Computed values

At the r2SCAN+rVV10 level, polar orthorhombic (Pca21) ZrO2 with Sc on 6.25% of the cation sites and V on 6.25% of the cation sites (stress-free, one quasi-random Zr28Sc2V2O64 cell) (remark: not checked against measurements) shows a mean optical permittivity of 5.21.
According to r2SCAN with semicore states, a Zn atom (bonded to 4 O at 1.93 to 2.02 Å) in low-density amorphous InGaZnO4 (5.53 g/cm³) (non-defective cell, melt-quench realization 6) (remark: such values missed their lab check; a learned potential made the glass) has a quadrupole coupling C_Q of ⁶⁷Zn of -27.4 MHz.
At the LDA level, tetragonal P42/nmc Hf0.5Zr0.5O2 with La substituting 6.25% of the cation sites and charge-compensating vacancies on 1.56% of the O sites (on a (111) polar-phase template at 0% epitaxial strain, in its own energetically favored orientation, one Hf15Zr15La2O63 quasirandom configuration) (remark: the same calculation in r2SCAN+rVV10 missed its lab check; the tetragonal cell is distorted, and is tetragonal only on average) shows a mean static permittivity (at fixed strain) of 37.1, a static permittivity normal to the film (at fixed strain, with its fourfold axis at about 55° to the film's normal) of 36.2, a lowest principal static permittivity (at fixed strain) of 25.1, a middle principal static permittivity (at fixed strain) of 42.5 and a highest principal static permittivity (at fixed strain) of 43.7.
At the HSE06-D3(BJ)//r2SCAN+rVV10 level, the etch reaction SrF2(s) + 2 H2(g) → SrH2(g) + 2 HF(g) of bulk SrF2 crystal in Fm-3m (remark: only r2SCAN+rVV10 has a lab check's verdict) shows an overall reaction energy per atom removed of 8.90 eV.
At the transition-state theory on r2SCAN+rVV10 level, the etch step (*Si)SiF3 + *Ge-F → *Si + *Ge + SiF4(g) (SiF4 leaving, with a neighbour's F; once the site has reacted with 2 F2) on Si0.5Ge0.5(100)-(2×1) surface, each dimer atom capped by one F (Si site with initial bonds d(Si–F) = 1.56, 1.59 and 1.60 Å, d(Si–Si) = 2.34 Å, A_cell = 1.22 nm²) (remark: this method missed its lab check on barriers; one random arrangement of the alloy) shows a log10 of the rate constant of crossing the barrier in s⁻¹ (25 °C) of -0.1, a log10 of the rate constant of crossing the barrier in s⁻¹ (250 °C) of 5.6 and a log10 of the rate constant of crossing the barrier in s⁻¹ (600 °C) of 8.6.
According to HSE06 on r2SCAN geometries, heavily doped SiGe (F-43m) with 3.7% substitution of Ge by Al ([Al] = 8.7×10²⁰ cm⁻³) (ordered alloy, periodically repeated neutral dopants, lattice constants fixed at the undoped r2SCAN values, no SOC) (remark: not checked against measurements) has a Fermi level below the valence band edge (undoped host with as many holes in rigid bands) of 0.323 eV and a density of states at the Fermi level (undoped host with as many holes in rigid bands) of 4.3e+21 per eV per cm³.
At the r2SCAN+rVV10 level, h-BN-like GaN with 8.33% Sc substitution on the cation sublattice, layers constrained to be planar (εxx = εyy = -3% referred to the wurtzite phase's (0001) plane, one SQS realization, Ga44Sc4N48) shows a volume per cation site of 24.44 Å³, a c/a ratio of 1.878 and a mean in-plane stress (positive if tensile) of -16.8 GPa.
At the HISS level, O vacancy in the vicinity of the a-InGaZnO4/a-SiO2 interface (model no. 2) (z = 1.2 Å into a-InGaZnO4 (z = 0 at interface 1), bonding neighbors: 1 In, 2 Zn, EF = 0 at the a-InGaZnO4 VBM, O2 molecules as chemical potential reference) (remark: one site in one model; the defect moves or rebonds away from this site; a nearby site is lower; not converged with the cell's size; a lower structure may be missing; not checked against measurements) shows a formation energy (charge +2) of -3.00 eV.